DFT results

GGA-PBEsol gives the Be2LiNaP2 (11-20) surface in P-3m1, no. 164 (3.6 Å thick film) a mean distance to the nearest neighbour of 2.312 Å, a distance between the film's outermost nuclei of 3.330 Å and a shortest distance between two atoms of 2.106 Å.
MACE-MPA-0+D3(BJ) (machine-learned potential) gives a neutral Cd self-interstitial (Cd_i) in CdScCsCl6 in P312, no. 149 (27-atom supercell, elemental reference states) a formation energy of 1.2 eV.
DFT-LDA predicts that Ca5Bi2O2 in P4/mmm (remark: doubtful: it includes the strain energy of another functional's geometry) has a formation energy of -2.0 eV per atom.
HSE06 hybrid DFT predicts that the (100) surface of RuCo2Ni2 in C2/m (3.6 Å film) has a net magnetic moment of 1.7 μB per atom.